First-principles data

| Compound | Space group | Case | Method | Remark | Result |
|---|---|---|---|---|---|
| HgIn4Sb4Se | R3m | +1.6% uniaxial strain along [11-20] | r2SCAN meta-GGA | - | E$_{strain}$ 1.401 meV atom⁻¹; axial stress under uniaxial loading (tensile positive) 0.843 GPa |
| Ag$_{6}$Au$_{2}$In | #71 | - | HSE06 hybrid DFT | - | average volume per atom 18 Å^3/atom |
| Hf4MnCu | P4/mmm | - | PET-OMat-S (machine-learned potential) | without LO-TO splitting | highest phonon wavenumber at q = 0 (without LO–TO splitting) 186 cm-1 |
| HfZrPt2Pd4 | P4/mmm | -1.6% biaxial strain in the (110) plane | r2SCAN meta-GGA | - | out-of-plane strain normal to (110) 1.615 % |
| UNi$_{5}$ | #216 | (111)-plane biaxial strain: +3% | LDA+SOC | - | calculated E$_{gap}$ 0.0 eV |
| NbRhCoCu | #216 | - | r2SCAN meta-GGA | - | DOS within ~0.2 eV of E$_{F}$ 0.305 states/eV per atom; average v$_{F}$ 3.916 10⁵ m/s; Voigt–Reuss–Hill shear modulus 48.92 GPa; Hill Young's modulus E$_{H}$ 137.1 GPa; C11 245.3 GPa; C12 222.4 GPa |
| Sc4IrCo3 | P4/mmm | - | DFT-LDA | - | calculated E$_{gap}$ 0.0 eV |
| LiSmPd2P2 | P-3m1 | - | BEEF-vdW | - | calculated E$_{gap}$ 0.0 eV |